DFT results

| Compound | Space group | System | Functional | Result |
|---|---|---|---|---|
| BiPO4 | Cmcm | - | PBEsol | median photon energy of the optical transitions 7.156 eV |
| Co₂FeAl | #225 | +2.4% biaxial strain in the (110) plane | WC | atomic volume 11.6 Å^3/atom |